Computed values

DFT-PBE predicts that Cd$_{2}$ScKF$_{8}$ in Cm has a shortest distance from Sc to its first shell of neighbours of 1.929 Å and a longest distance from Sc to its first shell of neighbours of 2.082 Å.

PBE+D4 gives a 2D form of GaAl$_{2}$In$_{3}$Se$_{4}$Te$_{2}$ (ε = +3% along the shortest lattice translation, zero transverse strain) a mean electron mass of 0.21 m_e.

DFT-PBE gives V2Ni3C6 in Cmmm a volume of 8.9 Å³/atom.

DFT-PBE gives AlFeLa$_{2}$O$_{6}$ in P4/mmm a volume of 11.3 Å³/atom.

SevenNet-l3i5 (machine-learned potential) gives Sn3N4 in P31c (-2.4% uniaxial strain along [1-100]) a volume of 17.4 Å³/atom.

DFT (LDA) gives SnGe$_{2}$O$_{6}$ in C222 (keeping the SnSi$_{2}$O$_{6}$ lattice) a mean electron mass of 1.08 m_e.

SevenNet-l3i5 (machine-learned potential) gives Al$_{2}$GaInO$_{6}$ in R3 a bulk modulus of 193 GPa.

DFT-PBE predicts that InAl5 in C2/m (+1.5% uniaxial strain along [001]) has a lattice constant a of 5.101 Å, a lattice constant b of 8.971 Å, a lattice constant c of 5.075 Å, a density of 3.755 g/cm³, a mean distance to the nearest neighbour of 2.897 Å and a shortest distance from Al to its first shell of neighbours of 2.865 Å.

PET-MAD-S 1.6 (machine-learned potential) gives Nb$_{3}$TaSi$_{3}$Ge in Pm (+1.2% strain applied along the [001] axis) (remark: doubtful: it relaxed to a cell whose proportions differ from the given one's by over 8%) an energy relative to the unstrained cell of 0.652 meV/atom and a uniaxial stress, positive in tension of 1.297 GPa.

DFT-PBE gives Ag$_{3}$InO$_{2}$ in R-3m (remark: without LO-TO splitting) a top optical phonon of 463 cm-1.

PET-OMAD-S (machine-learned potential) gives alpha-quartz silicon(IV) oxide (-1.5% strain applied along the [1-100] axis) an energy relative to the unstrained cell of 0.634 meV/atom and a uniaxial stress, positive in tension of -1.023 GPa.

DFT-PBEsol gives PdNi$_{2}$TaTi$_{2}$Ge$_{3}$ in Amm2 (remark: doubtful: the average over energy may be far from the value at the Fermi level itself, and can even change the other way) a density of states within about 0.2 eV of the Fermi level of 0.529 states/eV per atom.

PBE+D3(BJ) predicts that Mg$_{2}$CaSb$_{2}$ in P-3m1 has a shear modulus (Hill average) of 28.89 GPa, a Young's modulus (Hill average) of 71.33 GPa, an elastic constant C11 of 86.16 GPa, an elastic constant C12 of 30.91 GPa and an elastic constant C13 of 24.47 GPa.

DFT (LDA) predicts that YGaN$_{2}$ in Cm has a mean electron mass of 0.25 m_e.

DFT-PBEsol predicts that tetragonal zirconium(IV) oxide (P = 8 GPa) (remark: doubtful) has a lattice constant a of 3.540 Å, a lattice constant c of 5.074 Å, a mean distance to the nearest neighbour of 2.066 Å and a mean distance from the Zr site to its 8 nearest neighbours of 2.184 Å. In experiments on ZrO2 (tetragonal, P42/nmc) at ambient pressure, a = 5.11 Å (face-centred fluorite-type cell).

SevenNet-l3i5 (machine-learned potential) gives AlBiSc$_{2}$O$_{6}$ in P-6m2 an elastic constant C11 of 168.8 GPa, an elastic constant C12 of 193.6 GPa, an elastic constant C13 of 87.39 GPa, an elastic constant C33 of 193.8 GPa and an elastic constant C44 of 50.78 GPa.